Simulation summary

r2SCAN predicts that an O atom (bonded to 1 In and 2 Ga; 2.58 Å from the defect) at an O vacancy holding two H (charge 0; as two H on metals; the missing O was bonded to 2 In, 1 Ga and 1 Zn; nearest metals In at 2.0 Å, Ga at 2.3 Å, In at 2.5 Å, Zn at 2.5 Å and Zn at 3.4 Å) in amorphous InGaZnO4 of low density (4.75 g/cm³) (remark: not checked against measurements; a learned potential made the glass; with the core hole its sign may differ) has an initial-state ΔBE(O 1s) vs. the O mean in the defect-free film of 0.14 eV and an initial-state O 1s core-level binding energy shift relative to the same atom in the defect-free structure of 0.15 eV.